Calculated properties

Calculations on an N atom (bonded to 2 C and Zr, and to Si of the surface) of intact adsorbed Zr(NMe2)4 on amorphous SiO2 surface with OH at an areal density of 4.1 nm⁻² (θ = 0.69 nm⁻²) with PBEsol ΔSCF on r²SCAN+rVV10 geometries (remark: not checked against measurements; one small patch, and a learned potential made the glass; the surface is metastable, as it has a lower form; at best metastable, as a reacted form is lower) yield a N 1s binding energy shift with respect to N bound to 2 C and one Zr in gas-phase TDMAZr of 0.84 eV.

Calculations on C on N's site next to interstitial H in beta-Si3N4 (space group P63/m) (charge 0, on the N site with 3 Si at 1.73 to 1.74 Å, atom: N with 3 Si at 1.72 to 1.74 Å, 2.5 Å from the defect) with r²SCAN ΔSCF (remark: such values missed their lab check) yield a N 1s binding energy shift with respect to the corresponding site in the pristine bulk of -0.10 eV, a N 1s core-level binding energy shift relative to the average over N sites in the perfect crystal of 0.00 eV, an initial-state N 1s binding-energy shift with respect to the corresponding site in the pristine crystal of -0.09 eV and a final-state contribution to the N 1s core-level shift relative to the same site in the perfect crystal of -0.01 eV.

Calculations on an N atom (bonded to 2 C and Hf) of intact adsorbed Hf(NEtMe)4 on hydroxylated monoclinic HfO2(-111), with 2.3 terminal OH and 2.3 bridging OH per nm² (coverage 0.76 per nm²) with PBEsol ΔSCF on r²SCAN+rVV10 geometries (remark: not checked against measurements) yield a ΔBE(N 1s) relative to N bonded to 2 C and 1 Hf in Hf(NEtMe)4(g) of -0.44 eV.